[r2SCAN] inverse trirutile V2WO6, Se_V, substituted fraction x = 1/8: substitutional energy = 7.0 eV